Simulation summary

Formula	Theory	Remark	ΔE_f [CH4(g)/H2(g) reference] [eV]
CHCCHCHCCH2C_ads on iridium (100)	RPBE//rev-vdW-DF2	the same calculation in rev-vdW-DF2 missed its lab check	7.63